Computed values

compound & space group & functional & remark & ΔHf [eV/atom] \\
\hline
tetragonal AlCuTe4Zn2 & I-42m, no. 121 & r2SCAN meta-GGA & - & -0.50 \\
rhombohedral AgBiCl6Li2 & R3, no. 146 & DFT (PBEsol) & - & -1.25 \\
orthorhombic CoSn4 & Ccce, no. 68 & TM & doubtful: it includes the strain energy of another functional's geometry & -0.20 \\
orthorhombic BGa3In2P6 & Pmm2, no. 25 & r2SCAN+SOC & - & -0.29 \\
tetragonal C4NbTa2Ti & P4/mmm, no. 123 & r2SCAN meta-GGA & - & -0.84 \\
half-Heusler TiCoAs & F-43m & DFT-LDA & - & -0.97 \\
monoclinic Cd6S3SeTe2 & C2, no. 5 & r2SCAN+D4 & - & -0.71 \\
Cu2MnSnTeSe3 & Cm & r2SCAN meta-GGA & - & -0.43 \\
TaAu2 & P6/mmm & DFT (PBEsol) & - & -0.11 \\
hexagonal CCaFO3Rb & P-6m2, no. 187 & SevenNet-0+D3(BJ) (machine-learned potential) & - & -2.51 \\
trigonal C6Nb2Ta3V & P3m1, no. 156 & r2SCAN meta-GGA & - & -0.68 \\
trigonal C6NbTi5 & P-3m1, no. 164 & DFT-LDA & doubtful: it includes the strain energy of another functional's geometry & -0.94 \\
rhombohedral Al3Nb2Ni & R-3m, no. 166 & r2SCAN+rVV10 & - & -0.56 \\
tetragonal Ag2CaGe2 & I4/mmm, no. 139 & HSE06 hybrid DFT & doubtful: it includes the strain energy of another functional's geometry & -0.29 \\
tetragonal In2Ru3Ta & P4/mmm, no. 123 & DFT (PBEsol) & - & -0.19 \\
trigonal O2TeY2 & P-3m1, no. 164 & r2SCAN-L & - & -3.09 \\